First-principles data

* Sn substituting for Al at the Σ3 (111)[1-10] symmetric tilt grain boundary in CsCl-type RuAl, most stable site, one solute atom per 0.62 nm²: r²SCAN distance between the tin solute and its closest ruthenium neighbor 2.70 Å, distance between the tin solute and its closest aluminum neighbor 3.15 Å, net atomic charge of the Sn solute (Bader) 0.60 e, Voronoi volume of the Sn solute 16.7 Å^3